Computed values

An O atom (bonded to 2 In and 1 Ga; 3.11 Å from the defect) at an O vacancy holding one H (charge +1; as H on metal; the missing O was bonded to 2 In, 1 Ga and 1 Zn; nearest metals Ga at 1.8 Å, In at 2.2 Å, In at 2.3 Å, Zn at 2.4 Å and In at 3.6 Å) in amorphous InGaZnO4 quenched at 270 K/ps was studied in DFT-r2SCAN (remark: not checked against measurements; a learned potential made the glass; without the cell's charged background, about 0.2 eV higher per unit of positive charge; with the core hole its sign may differ), where its initial-state oxygen 1s core-electron binding energy minus its mean value in the film without defects equals -0.07 eV and its initial-state ΔBE(O 1s) vs. the same atom without the defect equals 0.20 eV.